Computed values

When the (110) SrHfZn₂ surface in P4/mmm (t_film = 9.8 Å) is calculated with DFT (PBE), the average nearest-neighbor distance is 2.902 Å, the z_max − z_min of the slab's atomic positions is 8.914 Å and the shortest interatomic distance d_min is 2.722 Å.
When the (0001) surface of corundum-type In2O3 in R-3c (9.8 Å film) is calculated with DFT (LDA) (remark: doubtful: it includes the strain energy of another functional's geometry), the γ_surf is 1.24 J/m².
We ran RPBE on CoNi₂Si₆ in Immm and found that its electronic DOS in a window of about ±0.2 eV centered on the Fermi energy is 0.144 states/eV per atom.
We ran DFT (PBEsol) on the (001) Ru₃Co surface in C2/m (t_film = 9.1 Å) and found that its theoretical energy gap is 0.00 eV.
When TaSi₂C₃ in P3m1 is calculated with DFT (PBE), the electronic DOS in a window of about ±0.4 eV centered on the Fermi energy is 0.315 states/eV per atom.
We ran SCC-DFTB+LJ (tight binding) on the point defect N(C) in a sheet of carbon (with 12.5% nitrogen and +1.5% equibiaxial strain in the sheet plane) (remark: doubtful) and found that its total spin moment ms of the cell is 0.000 Bohr magnetons and its largest local spin magnetic moment μ_spin is 0.000 Bohr magnetons.
When a sheet of Hf₂N₂ClBr in R3m (1L) is calculated with DFT (PBE) (remark: doubtful), the ionization energy is 6.42 eV.
When a sheet of Ge₂Si in I4/mmm (3L) is calculated with DFT (LDA), the cleaving energy is 0.91 J/m².
In experiments on CdS (P63mc), the formation enthalpy is -144 kJ/mol (298 K). We ran DFT (r2SCAN) on wurtzite cadmium(II) sulfide in P6₃mc (remark: doubtful: it includes the strain energy of another functional's geometry) and found that its formation energy per atom is -0.82 eV per atom.
When the (11-20) surface of Al2GaP2As in P3m1 (7.8 Å film) is calculated with optB88-vdW, the ionization energy is 5.69 eV.
When the point defect O(C) in Ti₄Al₂BC in P3̄m1 (1 out of 4) is calculated with DFT (PBEsol), the electronic DOS in a window of about ±0.4 eV centered on the Fermi energy is 0.570 states/eV per atom.
When NbTiO₄ in P4/mmm is calculated with DFT (PBEsol), the magnetic moment per atom is 0.16 μB per atom.